formula; space group; case; theory; calculated band-gap energy [eV]; observed
cubic SrTiO3; Pm-3m; -; r2SCAN0; 4.50; band gap 3.1 eV (perovskite, indirect)
HfSnSe2Te2; Pm, monoclinic; -2.4% (100) biaxial strain; r2SCAN+D3(BJ); 0.00; -